With SevenNet-l3i5 (machine-learned potential), we obtain for Ba₃Ti₂SnO₉ (space group Amm2, orthorhombic) (ε = +2.4% along [001], all other strain components zero) an E(ε) − E(0) of 4.672 meV/atom and a uniaxial stress (tension positive) of 4.316 GPa.